The band of the skeletal bend at CH bonded to two C (mixed with the C-C stretch of CH bonded to two C; skeletal bend at C bonded to two C and Si; the highest in wavenumber of 3 such; one mode per cell) at the reacting site after the step O-H* + SiPh(OMe)3 → O-SiPh(OMe)2* + MeOH on SiO2 (amorphous, surface OH: 4.1 nm⁻²) (computational cell 1.5 nm² in area) was studied in GGA-PBEsol (remark: not checked against measurements; one small patch, and a learned potential made the glass; the product may have lower forms; rough, from few k-points), where its sum of the two in-plane components of the infrared intensity per cell equals 24 km/mol.
Within GGA-PBEsol, the band of the bend of OH bonded to three Al (the higher in wavenumber of 2 such; 7 modes per cell) on chlorinated α-Al2O3(0001), with 5.1 terminal Cl and 5.1 bridging OH per nm² (1.4 nm² cell) (remark: not checked against measurements) is found to have an IR band intensity per simulation cell (electric field along the surface normal) of 130 km/mol.